| crystal | space group | theory | volume [Å³/atom] |
|---|---|---|---|
| trigonal Y2La4O9 | P3m1 | GGA-PBEsol | 15 |
| orthorhombic NiRhSr | Imma | r²SCAN | 18 |